compound & symmetry & system & theory & change of the net moment by a vacancy [μB] \\
\hline
Pt3Se4 & R-3m, rhombohedral & neutral missing Se atom & r2SCAN+rVV10 & 0.00 \\
GdZnGe & P63/mmc & neutral Zn vacancy & r2SCAN & 0.25 \\
ZrTaC2 & R-3m, rhombohedral & neutral missing C atom & r2SCAN & 0.00 \\
BaPt2S3 & P41212 & neutral S vacancy & HSE06 & 0.00 \\
Ca3Pt2Bi3 & Cmcm, orthorhombic & neutral missing Ca atom & r2SCAN & 0.00 \\
CuBe2GaTe4 & I-4, tetragonal & neutral missing Cu atom & r2SCAN & 0.00 \\
Ni5Pt4 & I4/mmm, tetragonal & neutral missing Ni atom & r2SCAN & -1.05 \\
ZnNiGeO4 & P4122, tetragonal & neutral missing O atom & r2SCAN+U & 0.00 \\
Y4CuTe3 & Cmmm & neutral Cu vacancy & r2SCAN & 0.00 \\
HgPt2S3 & P-3m1, trigonal & neutral missing S atom & r2SCAN+rVV10 & 0.00 \\
In4AsP3 & Amm2, orthorhombic & neutral missing In atom & r2SCAN & 2.18 \\
orthorhombic Cu2ZnSiSe4 & - & neutral missing Cu atom & r2SCAN & 0.00 \\
Cu2SiTeSe2 & Imm2, orthorhombic & neutral missing Cu atom & r2SCAN & 0.00 \\
Ti3VO8 & C222, orthorhombic & neutral missing vanadium atom & r2SCAN+U & -5 \\
Sc2Ag2Zn15 & R-3m, rhombohedral & neutral missing Zn atom & r2SCAN & 0.00 \\
La10Bi8O27 & P1, triclinic & neutral missing Bi atom & r2SCAN & 1 \\
BiZrO4 & P-1, triclinic & neutral missing Bi atom & r2SCAN & 1 \\
Ti4TaN4 & I4/m, tetragonal & neutral missing N atom & r2SCAN & 0.00 \\
Ca2MgPd2 & Immm, orthorhombic & neutral missing Ca atom & r2SCAN & 0.00 \\
Ag2GeTeSe2 & Imm2, orthorhombic & neutral missing Ag atom & r2SCAN+rVV10 & 0.00 \\
BiNbO4 & Cmc21, orthorhombic & neutral missing Nb atom & r2SCAN & 1 \\
monoclinic Ga2Se3 & - & neutral missing Se atom & r2SCANh & 0.00 \\
HgCdTeS & Pna21 & neutral Cd vacancy & r2SCAN+rVV10 & 0.00 \\
Cd7ZnTe8 & F-43m, cubic & neutral missing Cd atom & r2SCAN+rVV10 & 0.00 \\